Calculated properties

When NbCoSi (F4̄3m) is calculated with PBEsol (remark: doubtful), the static dielectric constant κ is 33.3. We ran r2SCAN+D3(BJ) on RbCa₂Cl₅ (Immm) and found that its static dielectric constant κ is 7.4.